Calculated properties

- reduced-density amorphous InGaZnO4 (ρ = 5.53 g cm⁻³), O atom (neighbours Ga at 1.83 Å (which has 4 O), Zn at 2.05 Å (5 O), Zn at 2.20 Å (5 O), In at 2.27 Å (6 O); 3.55 Å from the defect) at an O vacancy (charge +2; the missing O was bonded to 1 In, 2 Ga and 1 Zn; nearest metals In at 2.4 Å, Ga at 2.5 Å, Zn at 2.5 Å, Ga at 2.7 Å and Ga at 3.3 Å), 1 eV broadening, energy scale calibrated to ZnO's measured peak: r²SCAN with a full core hole (remark: such values missed their lab check; a learned potential made the glass) O K-edge XANES onset energy at σ = 0.25 Mb 531.63 eV, spectral centroid Ec of the oxygen K-edge absorption in the range 528 to 548 eV 538.67 eV, location of the 1st of 3 maxima in the O K-edge absorption cross-section 533.7 eV, energy of the 2nd of 3 maxima in the oxygen K-edge X-ray absorption spectrum 536.6 eV, energy of the 3rd of 3 peaks in the O K-edge XAS spectrum 541.2 eV